Simulation summary

[rVV10+SOC] MgRaPH (P3m1): average volume per atom = 23.0 A^3/atom
[vdW-DF-C09] ScZr3Ga2 (P-4m2): mean density of states in a window of roughly ±0.2 eV centred on E_F = 0.851 states/eV per atom
[AM05] Ru₂Sc₃Mg (P4/mmm): enthalpy of formation = -0.41 eV/atom
[DFT-PBEsol] BiVO₅ (C2/c): lowest zone-center optical phonon frequency (negative if imaginary) = 30.73 cm⁻¹
[PBEsol+D3(BJ)] Na₂Mg₂AsBi (P4mm): calculated smallest valence-to-conduction band gap at the same k-point = 0.276 eV
[DFT (LDA)] Al₂ZnSeTe₃ (P1) (remark: doubtful: it includes the strain energy of another functional's geometry): enthalpy of formation = -0.48 eV/atom
[DFT-PBEsol] Ni₂MgAsP (Fmm2) (remark: doubtful: the cell and its end members may not have kept one structure): energy of mixing ΔE_mix (reference states: MgNi₂P₂ and MgNi₂As₂, both in space group I4/mmm) = 9.271 meV per atom
[r2SCAN+D3(BJ)-ATM] AuNa₄HCl₂ (P2/m): lowest zone-center optical phonon frequency (negative if imaginary) = 43.30 cm⁻¹, average ε_∞ = 3.491, mean long-wavelength refractive index = 1.868
[PET-OMat-S (machine-learned potential)] Zn₄W₂Ti₅Zr (I4/mmm) (remark: without LO-TO splitting): maximum zone-center phonon frequency (no LO-TO splitting) = 270 cm⁻¹
[r2SCAN+SOC] Rh₂LaSi₂P (I4/mmm): average volume per atom = 19.2 A^3/atom
[DFT-r2SCAN] BSiSbN4 (R3): calculated smallest valence-to-conduction band gap at the same k-point = 3.237 eV
[SOGGA] Pb2GeSi7 (R3m): mean density of states in a window of roughly ±0.2 eV centred on E_F = 0.126 states/eV per atom